Simulation summary

With r2SCAN+rVV10, we obtain for dual cation-doped m-ZrO2 (P21/c) with Gd on 6.25% and Ti on 3.12% of cation sites and charge-compensating vacancies on 1.56% of O sites (cell and ions relaxed to zero stress, single Zr29Gd2TiO63 SQS cell) an average AIM (Bader) charge of Gd of 2.20 e, an average AIM (Bader) charge of Zr of 2.68 e, an average AIM (Bader) charge of Ti of 2.31 e and an average AIM (Bader) charge of O of -1.34 e.
Calculations on Gd-substituted Pbca ZrO2 (antipolar orthorhombic), Gd/(all cations) = 6.25%, compensating O vacancy site fraction = 1.56% (polar-phase (001) in-plane lattice, ε_∥ = +3%, this phase in its lowest-energy epitaxial orientation, single quasirandom Zr30Gd2O63 supercell) with r2SCAN+rVV10 yield an average AIM (Bader) charge of Gd of 2.20 e, an average AIM (Bader) charge of Zr of 2.68 e and an average AIM (Bader) charge of O of -1.35 e.
With r2SCAN+rVV10, we obtain for antipolar orthorhombic Hf0.5Zr0.5O2 (space group Pbca) in which gadolinium and scandium substitute for 3.12% and 3.12% of the cations, respectively, and 1.56% of the oxygen sites are left empty to compensate (cell and ions relaxed to zero stress, single Hf15Zr15GdScO63 SQS cell) an average AIM (Bader) charge of Gd of 2.18 e, an average AIM (Bader) charge of Hf of 2.72 e, an average AIM (Bader) charge of Zr of 2.69 e, an average AIM (Bader) charge of Sc of 2.14 e and an average AIM (Bader) charge of O of -1.36 e.
With r2SCAN+rVV10, we obtain for tetragonal (P42/nmc) HfO2 with Gd on 6.25% of the cation sites and compensating vacancies on 1.56% of the O sites (clamped to the polar phase's (111) plane at -1% biaxial strain, in its own lowest orientation, one quasi-random Hf30Gd2O63 cell) (remark: the tetragonal cell is distorted, and is tetragonal only on average) an average AIM (Bader) charge of Gd of 2.22 e, an average AIM (Bader) charge of Hf of 2.73 e and an average AIM (Bader) charge of O of -1.37 e.
With r2SCAN+rVV10, we obtain for dual cation-doped m-HfO2 (P21/c) with Gd on 12.5% and Ti on 6.25% of cation sites and charge-compensating vacancies on 3.12% of O sites (cell and ions relaxed to zero stress, single Hf26Gd4Ti2O62 SQS cell) an average AIM (Bader) charge of Gd of 2.20 e, an average AIM (Bader) charge of Hf of 2.71 e, an average AIM (Bader) charge of Ti of 2.32 e and an average AIM (Bader) charge of O of -1.35 e.
Calculations on Gd,F-codoped monoclinic ZrO2 (P21/c) with Gd on 12.5% of cation sites and F on 6.25% of anion sites (cell and ions relaxed to zero stress, single Zr28Gd4O60F4 SQS cell) with r2SCAN+rVV10 yield an average AIM (Bader) charge of Gd of 2.22 e, an average AIM (Bader) charge of Zr of 2.68 e, an average AIM (Bader) charge of O of -1.35 e and an average AIM (Bader) charge of F of -0.81 e.
With r2SCAN+rVV10, we obtain for Gd,F-codoped monoclinic HfO2 (P21/c) with Gd on 6.25% of cation sites and F on 3.12% of anion sites (cell and ions relaxed to zero stress, single Hf30Gd2O62F2 SQS cell) an average AIM (Bader) charge of Gd of 2.21 e, an average AIM (Bader) charge of Hf of 2.72 e, an average AIM (Bader) charge of O of -1.36 e and an average AIM (Bader) charge of F of -0.81 e.
With r2SCAN+rVV10, we obtain for the polar Pca2₁ phase of Hf0.5Zr0.5O2 with 6.25 cat.% Gd and compensating vacancies on 1.56% of O sites ((001)-oriented film at +3% biaxial strain, single Hf15Zr15Gd2O63 special quasirandom structure) an average AIM (Bader) charge of Gd of 2.21 e, an average AIM (Bader) charge of Hf of 2.73 e, an average AIM (Bader) charge of Zr of 2.69 e and an average AIM (Bader) charge of O of -1.36 e.
Calculations on dual cation-doped m-Hf0.5Zr0.5O2 (P21/c) with Gd on 6.25% and Si on 3.12% of cation sites and charge-compensating vacancies on 1.56% of O sites (cell and ions relaxed to zero stress, single Zr15Hf14Gd2SiO63 SQS cell) with r2SCAN+rVV10 yield an average AIM (Bader) charge of Gd of 2.20 e, an average AIM (Bader) charge of Hf of 2.72 e, an average AIM (Bader) charge of Zr of 2.68 e, an average AIM (Bader) charge of Si of 3.31 e and an average AIM (Bader) charge of O of -1.36 e.
Calculations on polar orthorhombic (Pca21) Hf0.5Zr0.5O2 with Gd on 12.5% of the cation sites and compensating vacancies on 3.12% of the O sites ((001) film at +2% biaxial strain, one quasi-random Hf14Zr14Gd4O62 cell) with r2SCAN+rVV10 yield an average AIM (Bader) charge of Gd of 2.21 e, an average AIM (Bader) charge of Hf of 2.72 e, an average AIM (Bader) charge of Zr of 2.68 e and an average AIM (Bader) charge of O of -1.36 e.
With r2SCAN+rVV10, we obtain for dual cation-doped m-Hf0.5Zr0.5O2 (P21/c) with Gd on 6.25% and Ce on 3.12% of cation sites and charge-compensating vacancies on 1.56% of O sites (cell and ions relaxed to zero stress, single Zr15Hf14Gd2CeO63 SQS cell) an average AIM (Bader) charge of Gd of 2.20 e, an average AIM (Bader) charge of Hf of 2.72 e, an average AIM (Bader) charge of Zr of 2.68 e, an average AIM (Bader) charge of Ce of 2.39 e and an average AIM (Bader) charge of O of -1.35 e.
Calculations on centrosymmetric orthorhombic (Pbcn) HfO2 with Gd dopants on 6.25% and Ta dopants on 6.25% of the metal sites (cell and ions relaxed to zero stress, single Hf28Gd2Ta2O64 SQS cell) with r2SCAN+rVV10 yield an average AIM (Bader) charge of Gd of 2.23 e, an average AIM (Bader) charge of Hf of 2.74 e, an average AIM (Bader) charge of Ta of 3.05 e and an average AIM (Bader) charge of O of -1.36 e.
With r2SCAN+rVV10, we obtain for monoclinic (P21/c) Hf0.5Zr0.5O2 with Gd on 12.5% of the cation sites and Nb on 12.5% of the cation sites (stress-free, one quasi-random Hf12Zr12Gd4Nb4O64 cell) an average AIM (Bader) charge of Gd of 2.19 e, an average AIM (Bader) charge of Hf of 2.72 e, an average AIM (Bader) charge of Zr of 2.68 e, an average AIM (Bader) charge of Nb of 2.87 e and an average AIM (Bader) charge of O of -1.33 e.
Calculations on tetragonal (P42/nmc) Hf0.5Zr0.5O2 co-doped with 6.25 at.% Gd and 6.25 at.% Ta (cation basis) (cell and ions relaxed to zero stress, single Hf14Zr14Gd2Ta2O64 SQS cell) with r2SCAN+rVV10 yield an average AIM (Bader) charge of Gd of 2.22 e, an average AIM (Bader) charge of Hf of 2.74 e, an average AIM (Bader) charge of Zr of 2.70 e, an average AIM (Bader) charge of Ta of 3.00 e and an average AIM (Bader) charge of O of -1.35 e.
Calculations on monoclinic (P21/c) ZrO2 with Gd on 6.25% of the cation sites, Ga on 6.25% of the cation sites and compensating vacancies on 3.12% of the O sites (stress-free, one quasi-random Zr28Gd2Ga2O62 cell) with r2SCAN+rVV10 yield an average AIM (Bader) charge of Gd of 2.21 e, an average AIM (Bader) charge of Zr of 2.68 e, an average AIM (Bader) charge of Ga of 1.99 e and an average AIM (Bader) charge of O of -1.34 e.